Computed values

1. monoclinic SrSe2 (space group C2/c): GLLB-SC calculated band gap 1.46 eV